Formula & Space group & System & Method & Mean B–Si distance over 3 neighbors of the defect B atom in a 64-site cell with one k-point [Å] \\
\hline
diamond cubic Si & Fd-3m & B on Si's site next to Bi on Si's site, charge 0, C3v symmetry & HSE06 at r²SCAN's lattice & 2.066 \\